DFT results

Within r2SCAN+rVV10, initially bare Ir(111), after adsorbing 1.3 F per nm² (0.76 nm² cell) (remark: from a provisional projection) is found to have a baseline mean ICOHP per surviving Ir–Ir back bond, prior to modification, surface Ir that goes on to bond 1 added F of -1.53 eV and an ICOHP_avg,after of retained Ir–Ir back bonds for surface Ir coordinated by 1 added F of -1.44 eV.